| Crystal | Symmetry | Case | Theory | Remark | Result |
|---|---|---|---|---|---|
| orthorhombic CoNiIrSi₆ | Imm2 | - | PBEsol | - | calculated band gap Eg 0.00 eV |
| tetragonal W₂AlSi₃ | P4mm | Ge-for-Si substitution (next to 4 Al, 1 Si and 5 W), site fraction 1/12 | PBEsol | - | N(E) within ~0.4 eV of EF 0.334 states/eV per atom |
| In3GaAl2P6 | P1 | - | PBE | - | effective mass of electrons 0.11 m_0 |
| Ti3Hf2C2N3 | R3m | neutral C vacancy (next to 3 Hf and 3 Ti), 40-atom cell, from the pure elements | PBE | - | E_f 1.35 eV |
| CaS | R-3m | under +1.2% of biaxial strain in the (111) plane | PBE | - | cell length a 4.086 Å; cell parameter along the c axis 9.828 Å |
| hexagonal FeTe | P6₃/mmc | (10-10) surface plane, film 10.7 angstroms in thickness | PBE | - | γ_surf 0.58 J m-2 |
| Pb2SSe | R-3m | (11-20) surface, 6.4 Å film | PBEsol | - | γ_surf 0.61 J m-2 |
| HfZrSnS6 | P3m1 | neutral Hf interstitial, 36-atom cell, from the pure elements | PET-MAD-S 1.6+D3(BJ) (machine-learned potential) | - | E_f -3.11 eV |
| tetragonal SiS₂ | I-42d | (110) surface plane, film 13.3 angstroms in thickness | LDA | - | VBM depth below vacuum 6.83 eV |
| tetragonal TaCo₂Al | P4/mmm | (110) surface plane, film 5.9 angstroms in thickness | PBEsol | - | work function 4.53 eV |
| trigonal In₂BiTe₃ | P-3m1 | - | MACE-MPA-0 (machine-learned potential) | - | shear modulus (VRH average) 13.35 GPa; Young's modulus E in the Hill approximation 35.31 GPa; c11 51.20 GPa; c12 21.42 GPa; c13 27.00 GPa; c33 45.39 GPa |
| monoclinic MgCdCl₄ | C2/m | - | LDA (VWN) | - | calculated band gap Eg 3.60 eV |
| YAlO3 | R32 | neutral Y interstitial, 40-atom cell | rVV10 | - | calculated widest band gap in the vicinity of the Fermi level 2.406 eV; calculated HOMO-LUMO gap 0.233 eV |
| tetragonal InAl₂N₂As | I-4m2 | - | LDA | - | cell length a 3.469 Å; cell parameter along the c axis 15.18 Å |
| PtF4 | Fdd2 | (010) surface, 9.6 Å film | PBE | - | calculated band gap Eg 0.00 eV |
| hexagonal WMoSe₄ | P-6m2 | neutral Mo vacancy, 24-site supercell, all Δμ = 0 relative to the elemental phases | LDA | doubtful: it includes the strain energy of another functional's geometry | E_f 5.45 eV |